Computed values

We ran r²SCAN+SOC on a (112̄0)-oriented Zn₂AuY₃ surface (space group P3̄m1) (t_film = 5.0 Å) and found that its calculated band gap is 0.00 eV.
When TiNb4C4 (space group I4/m) is calculated with PBEsol, the elastic constant C33 is 552.8 GPa, the elastic constant C44 is 132.4 GPa, the Poisson's ratio (Hill average) is 0.235, the longitudinal speed of sound in a polycrystal is 7.914 km/s, the transverse speed of sound in a polycrystal is 4.660 km/s and the elastic Debye temperature is 671.9 K.
When selenium at the tellurium position (next to 1 Sn, 1 Ti and 1 Zr) in SnTiZr₂Te₈ (space group P2/m) (on 1 of 16 sublattice sites) is calculated with rVV10, the substitution energy is -0.56 eV.
We ran M06-2X on a neutral hydrogen-site vacancy (site 1 of 2) in RbH₄VO₂F₄ (space group C2/c) (periodic cell with 24 atoms) and found that its calculated gap between filled and empty levels is 7.102 eV, its net spin moment of the cell is 3 μB and its largest spin moment on one atom is 1.867 μB.
When zirconium at the calcium position in Zn₃RuCa₂ (space group R3̄m) (on 1 of 8 sublattice sites) is calculated with BEEF-vdW, the density of states within about 0.4 eV of the Fermi level is 0.575 states/eV per atom.
When a (112̄0)-oriented PtSrBaSi surface (space group R3m) (t_film = 10.7 Å) is calculated with SOGGA, the work function is 2.58 eV.
When Rh₂NbTa₅ (space group P4̄m2) is calculated with r²SCAN, the lattice constant a is 5.149 Å and the lattice constant c is 5.122 Å.
When the (110) surface of Ga2NP (space group Pmc21) (6.1 Å film) is calculated with HSE06, the calculated band gap is 2.67 eV.